DFT results

wurtzite ZnS, +2.4% biaxial strain in (0001), no Poisson relaxation | DFT (PBE) | static dielectric constant ε_0: 10 [observed: unstrained ZnS (phase not stated): static permittivity 8.7 (polycrystal, static (0 Hz))]
HgS in P3_221 | DFT (PBE) | static dielectric constant ε_0: 11 [observed: static permittivity 20 (cinnabar, at 1 MHz)]
CaCrO4 in I41/amd | DFT (PBE) | static dielectric constant ε_0: 9
SiO2 in P3_121 | DFT (PBEsol) | static dielectric constant ε_0: 5 [observed: static permittivity 4.5 (quartz, approximate)]